{"compound": "otherwise H-covered Ge(110)", "system": "band of the antisymmetric C-H stretch of CH3 bonded to Si (2 modes per cell) at the reacting site after the step SiH3CH3(g) → SiH2CH3* + H* (at two bonded surface atoms (bare Ge and bare Ge)), 1.4 nm² cell", "method": "r2SCAN+rVV10", "remark": "the product may have lower forms", "average bond length for the stretching mode [Å]": 1.093, "longitudinal Cartesian force constant between the bonded atoms [eV/Å²]": 30.3}
{"compound": "otherwise H-covered Si(110)", "system": "band of the antisymmetric Ge-H stretch of GeH3 bonded to Si (one mode per cell) at the reacting site before the step GeH3* → GeH* + H2(g) (at two bonded surface atoms (Si-GeH3 and Si-H)), 1.3 nm² cell", "method": "GGA-PBEsol", "average bond length for the stretching mode [Å]": 1.539}
{"compound": "Q³ α-cristobalite SiO2(101) surface (4.9 SiOH nm⁻²)", "system": "band of the O-H stretch of OH bonded to Si (3 modes per cell) at the reacting site before the step O-H* + SiMe3Cl → O-SiMe2Cl* + CH4, in-plane cell area of 1.6 nm²", "method": "r2SCAN+rVV10", "average bond length for the stretching mode [Å]": 0.964, "longitudinal Cartesian force constant between the bonded atoms [eV/Å²]": 48.9}
{"compound": "(0001) face of beta-Si3N4 carrying 6.0 NH2 sites and 6.0 NH sites per nm²", "system": "band of the antisymmetric Mo-F stretch of F bonded to Mo (mixed with the motion of the slab's own bonds; the higher in wavenumber of 2 such; 2 modes per cell) at the reacting site after the step N-MoF5* + NH3 → N-MoF4(NH2)* + HF (earlier: MoF6 binds at N-H and loses F as HF; one surface proton had also moved), in-plane cell area of 1.5 nm²", "method": "r2SCAN+rVV10", "remark": "the product may have lower forms", "average bond length for the stretching mode [Å]": 1.931, "longitudinal Cartesian force constant between the bonded atoms [eV/Å²]": 14.3}
{"compound": "AlN(0001) with NH2 and NH3 coadsorbed in a 3:1 ratio and occupying all top-layer Al sites", "system": "band of the Al-N stretch of NH2 bonded to Al (mixed with the motion of the slab's own bonds; wag of NH2 bonded to Al; the lower in wavenumber of 2 such; 11 modes per cell), in-plane cell area of 1.0 nm²", "method": "r2SCAN+rVV10", "remark": "the slab has an unscreened polarization field", "average bond length for the stretching mode [Å]": 1.856, "longitudinal Cartesian force constant between the bonded atoms [eV/Å²]": 13.0, "proportion of the band due to the named motion [%]": 52}
{"compound": "hydroxylated α-Al2O3(0001), with 15.3 bridging OH per nm²", "system": "band of the antisymmetric Hf-Cl stretch of Cl bonded to Hf (one mode per cell) at the reacting site after the step O-H* + HfCl4 → O-HfCl3* + HCl, 1.4 nm² cell", "method": "r2SCAN+rVV10", "remark": "the product may have lower forms", "average bond length for the stretching mode [Å]": 2.406, "longitudinal Cartesian force constant between the bonded atoms [eV/Å²]": 9.1}
{"compound": "hydroxylated (-111) surface of monoclinic HfO2 with 2.3 terminal OH/nm² and 2.3 bridging OH/nm²", "system": "band of the antisymmetric Mo-O stretch of O bonded to Hf and Mo (mixed with the bend of OH bonded to two Hf; 3 modes per cell) at the reacting site after the step O-H* + MoO2Cl2 → O-MoO2Cl* + HCl, in-plane cell area of 1.3 nm²", "method": "rev-vdW-DF2", "remark": "the product may have lower forms", "average bond length for the stretching mode [Å]": 1.783}